Computed values

We ran PBE on hexagonal C1 Gd2 Se1 in No. 186 and found that its ρ_calc is 8.03 g/cm³ and its cohesive energy (E_coh) is 5.54 eV per atom.